DFT results

| formula | system | theory | remark | Ru 3d5/2 chemical shift referenced to the substrate's own Ru 3d5/2 line [eV] | initial-state Ru 3d5/2 chemical shift referenced to the substrate signal [eV] | final-state term of ΔEB(Ru 3d5/2) relative to the substrate peak [eV] |
|---|---|---|---|---|---|---|
| clean RuAl(110) slab | surface Ru atom (bonded to 6 Al and 4 Ru, and to N of the adsorbate; level with the adsorbate-free surface's top heavy atom; one of 2 alike) beside intact adsorbed NH, adsorption density 1.00 nm⁻² | r²SCAN ΔSCF on r²SCAN+rVV10 geometries | its lab check passed, but had no case like this | 0.37 | 0.47 | -0.10 |